Q: What does PBE0@PBE give for B3NAs2 [Imm2]?
A: The calculated energy gap is 1.63 eV.